DFT (r2SCAN) run on Y2Pt7Ga12 (P-6) finished: nearest neighbours (Pt–Ga) = 2.48 Å, nearest neighbours (Y–Pt) = 3.12 Å, nearest neighbours (Y–Ga) = 3.18 Å
DFT (r2SCAN) run on La2Pd3ZnSn4 (P-4m2) finished: nearest neighbours (Pd–Sn) = 2.62 Å, nearest neighbours (Zn–Sn) = 2.70 Å, nearest neighbours (La–Sn) = 3.44 Å